First-principles data

| Compound | Space group | Functional | b-axis electron effective mass [m_0] | m_e*[001] [m_0] |
|---|---|---|---|---|
| C₄H₄BrCsN₂O₃ | P2₁/c, No. 14 | r2SCAN+rVV10 | 4.2 | 25 |